DFT results

compound, symmetry, observed, theory, result
MgHfGe2Te6, R3, -, r2SCAN+rVV10, V/N 31 Å^3/atom
PdMgS2Cl2, P-3m1, -, optB86b-vdW, ρ 3.53 g/cm^3; ΔE vs. competing phases 49 meV per atom
Ce2AsON, P3m1, -, r2SCAN, formation enthalpy -2.3 eV atom⁻¹
In2AuZr, P4/mmm, -, r2SCAN, formation enthalpy -0.5 eV atom⁻¹
Nb2LiSe4, R-3m, -, PBEsol with the coupling to phonons, Sommerfeld constant γ 14.44 mJ/(mol K²)
Na2S, P-62m, "Na2S (cubic, Fm-3m): formation enthalpy = -372 kJ/mol, or -1.29 eV/atom (298 K)", r2SCAN, formation enthalpy -1.2 eV atom⁻¹
VO2F, Cc, -, r2SCAN, formation enthalpy -2.6 eV atom⁻¹
alpha-MnSe, Fm-3m, "formation enthalpy = -155.6 kJ/mol (cubic, 298 K)", r2SCAN, formation enthalpy -0.9 eV atom⁻¹
Ca2N, R-3m, -, r2SCAN, formation enthalpy -0.9 eV atom⁻¹
Y3H2S3, I4/mmm, -, r2SCAN+rVV10, net magnetic moment μ 0.0 μB per atom
Cd2CaNa, Fm-3m, -, PBE, V/N 28 Å^3/atom
ReMo4C5, P-6m2, -, r2SCAN, V/N 10 Å^3/atom